Simulation summary

r2SCAN run on Hf3NbSn2C2 (P3m1) finished: interband ε_2 at 0.5 eV = 48, interband ε_2 at 0.75 eV = 28, interband ε_2 at 1 eV = 29, interband ε_2 at 1.25 eV = 23, interband ε_2 at 1.5 eV = 19, interband ε_2 at 2 eV = 15
r2SCAN run on Ba3Si5 (Cmcm) finished: 11 component of the elastic stiffness tensor in Voigt notation = 75.3 GPa, 12 component of the elastic stiffness tensor in Voigt notation = 24.0 GPa, 13 component of the elastic stiffness tensor in Voigt notation = 23.1 GPa, 22 component of the elastic stiffness tensor in Voigt notation = 67.6 GPa, 23 component of the elastic stiffness tensor in Voigt notation = 22.2 GPa, 33 component of the elastic stiffness tensor in Voigt notation = 92.6 GPa
r2SCAN+rVV10 run on C12H20N2O (P2_1) finished: ⟨q_Bader⟩(C) = 0.15 e, ⟨q_Bader⟩(H) = 0.09 e, ⟨q_Bader⟩(O) = -1.20 e, ⟨q_Bader⟩(N) = -1.19 e
r2SCAN run on HfRhPdPt (Pmmm) finished: resistivity × MFP, worst axis = 12.8 ×10⁻¹⁶ Ω m²
r2SCAN run on FeRh2Ir (Cm) finished: DOS at the Fermi level (SOC included) = 0.85 per eV per atom, spin-orbit-corrected cohesive energy E_coh = 5.48 eV per atom
r2SCAN+rVV10 run on K2BiInS4 (P2/m) finished: ⟨q_Bader⟩(K) = 0.80 e, ⟨q_Bader⟩(Bi) = 1.38 e, ⟨q_Bader⟩(In) = 1.45 e, ⟨q_Bader⟩(S) = -1.11 e
HSE06 run on CoFe3V2(PO4)6 (P1) finished: max. abs. magnetic moment per Fe atom (within atomic spheres) = 4.01 μB, max. abs. magnetic moment per Co atom (within atomic spheres) = 3.09 μB, max. abs. magnetic moment per V atom (within atomic spheres) = 1.59 μB, max. abs. magnetic moment per O atom (within atomic spheres) = 0.12 μB
r2SCAN run on SrPdAl (P4/nmm) finished: n(Pd 4d) per atom summed over filled states = 9.5, occupied Pd 4d band center relative to the Fermi level = -3.48 eV, n(Al 3p) per atom summed over filled states = 2.3, occupied Al 3p band center relative to the Fermi level = -2.96 eV